{"formula": "monoclinic-phase HfO2 (-111), bare prior to replacing O with 2 F (5.3 per square nanometre)", "case": "recoil ejection of HfF4 from the surface, kick along the outward normal to the group HfF4 as a whole with ligands that it shared with its neighbours, which has 3 Hf-O, 1 Hf-F and 4 F-Hf bonds to the surface and whose Hf lies 1.86 Å below the highest atom, 1.31 nm² cell at 0 K", "xc": "PBEsol on r2SCAN geometries", "remark": "not checked against measurements", "energy to remove a neutral HfF4 fragment to infinity without any relaxation [eV]": 14.94}
{"formula": "rearranged form of amorphous Al2O3 with OH, then modified (added HF: 1.8 per nm²)", "case": "recoil ejection of AlF2 from the surface, kick along the outward normal to the group AlF2 as a whole, which has 2 Al-O bonds to the surface and whose Al lies 1.68 Å below the highest atom, 1.11 nm² cell at 0 K", "xc": "HSE06 on r2SCAN geometries", "remark": "not checked against measurements; a learned potential made the glass", "energy to remove a neutral AlF2 fragment to infinity without any relaxation [eV]": 8.46}
{"formula": "Si0.5Ge0.5(100)-(2×1) with one H on each dimer atom, then O added at 13.1 per nm²", "case": "recoil ejection of SiO from the surface, kick along the outward normal to the group SiO as a whole with ligands that it shared with its neighbours, which has 3 Si-O and 1 O-Si bonds to the surface and whose Si lies 4.83 Å below the highest atom, 1.22 nm² cell at 0 K", "xc": "HSE06 on r2SCAN geometries", "remark": "not checked against measurements", "energy to remove a neutral SiO fragment to infinity without any relaxation [eV]": 16.39}
{"formula": "a-InGaZnO4 with OH (reconstructed) + 5.2 HF nm⁻²", "case": "recoil ejection of Zn(OH2) from the surface, kick along the outward normal to the group Zn(OH2) as a whole, which has 2 Zn-O and 2 Zn-F bonds to the surface and whose Zn lies 2.09 Å below the highest atom, 1.16 nm² cell at 0 K", "xc": "DFT-r2SCAN", "remark": "not checked against measurements; a learned potential made the glass", "energy to remove a neutral Zn(OH2) fragment to infinity without any relaxation [eV]": 10.11}
{"formula": "initially bare Si(111), with adatoms and rest atoms (2×2), then modified (added H: 1.3 per nm²)", "case": "recoil ejection of SiH from the surface, kick along the outward normal to the group SiH as a whole, which has 3 Si-Si bonds to the surface and whose Si lies 1.49 Å below the highest atom, 1.54 nm² cell at 0 K", "xc": "HSE06 on r2SCAN geometries", "remark": "the same calculation in r2SCAN missed its lab check on differences between elements' cohesive energies", "energy to remove a neutral SiH fragment to infinity without any relaxation [eV]": 7.11}
{"formula": "initially adsorbate-free Cu(111) slab with O added at an areal density of 9.1 nm⁻²", "case": "recoil ejection of CuO from the surface, kick along the outward normal to the group CuO as a whole with ligands that it shared with its neighbours, which has 6 Cu-Cu, 1 Cu-O and 2 O-Cu bonds to the surface and whose Cu lies 0.75 Å below the highest atom, 0.66 nm² cell at 0 K", "xc": "PBEsol on r2SCAN geometries", "remark": "the same calculation in r2SCAN missed its lab check on differences between elements' cohesive energies", "energy to remove a neutral CuO fragment to infinity without any relaxation [eV]": 7.81}
{"formula": "initially bare Mo(110), then modified (added F: 1.2 per nm²)", "case": "recoil ejection of Mo from the surface, kick along the outward normal to the Mo atom, which has 10 Mo-Mo and 1 Mo-F bonds to the surface and lies 1.48 Å below the highest atom, 0.84 nm² cell at 0 K", "xc": "RPBE on r2SCAN geometries", "remark": "the same calculation in r2SCAN missed its lab check on differences between elements' cohesive energies", "unrelaxed binding energy of Mo (cost of removal as a neutral atom, all atoms fixed) [eV]": 6.65}
{"formula": "monolayer of MoS2 to which 1.4 H per nm² have been added", "case": "recoil ejection of H from the surface, kick along the outward normal to the H atom, which has 1 H-S bond to the surface and is outermost, 1.40 nm² cell at 0 K", "xc": "r2SCAN+rVV10 on r2SCAN geometries", "remark": "not checked against measurements", "unrelaxed binding energy of H (cost of removal as a neutral atom, all atoms fixed) [eV]": 1.18}
{"formula": "non-crystalline Si2N2O carrying NH2 (1.7 per nm²), OH (3.4 per nm²) and NH (3.4 per nm²)", "case": "recoil ejection of H from the surface, kick along the outward normal to the H atom, which has 1 H-O bond to the surface and lies 1.06 Å below the highest atom, 1.18 nm² cell at 0 K", "xc": "PBEsol on r2SCAN geometries", "remark": "not checked against measurements; a learned potential made the glass", "unrelaxed binding energy of H (cost of removal as a neutral atom, all atoms fixed) [eV]": 5.37}
{"formula": "rearranged amorphous SiO2 with free OH, then modified by adding 4.1 HCl per nm²", "case": "recoil ejection of SiCl2 from the surface, kick along the outward normal to the group SiCl2 as a whole, which has 2 Si-O bonds to the surface and whose Si lies 1.29 Å below the highest atom, 1.45 nm² cell at 0 K", "xc": "RPBE on r2SCAN geometries", "remark": "not checked against measurements; a learned potential made the glass", "energy to remove a neutral SiCl2 fragment to infinity without any relaxation [eV]": 9.02}
{"formula": "Cl-modified Ge(100) (6.3 Cl atoms/nm² added to the clean p(2×2) buckled-dimer surface)", "case": "recoil ejection of Cl from the surface, kick along the outward normal to the Cl atom, which has 1 Cl-Ge bond to the surface and is outermost, 1.28 nm² cell at 0 K", "xc": "DFT-r2SCAN", "remark": "this method missed its lab check on differences between elements' cohesive energies", "unrelaxed binding energy of Cl (cost of removal as a neutral atom, all atoms fixed) [eV]": 3.52}
{"formula": "rearranged form of amorphous Si3N4 with NH2 and NH, then modified (added HF: 0.9 per nm²)", "case": "recoil ejection of SiF from the surface, kick along the outward normal to the group SiF as a whole, which has 3 Si-N bonds to the surface and whose Si lies 2.60 Å below the highest atom, 1.16 nm² cell at 0 K", "xc": "RPBE on r2SCAN geometries", "remark": "not checked against measurements; a learned potential made the glass", "energy to remove a neutral SiF fragment to infinity without any relaxation [eV]": 11.56}